Computed values

## monoclinic hafnium oxide (#14), O-site N, O site type: 3 × Hf at mean 2.08 Å, spin polarization 1 μB at q = +2 and 0 μB at q = +1, metastable minimum used for q = +1
HISS results
remark: it has rearranged away from the named sites; one charge is never the lowest (negative U); the host also self-traps holes; such values missed their lab check
vertical emission energy if radiative (hole capture at charge +1): 0.95 eV
vertical photoionization energy (hole release from charge +2): 4.10 eV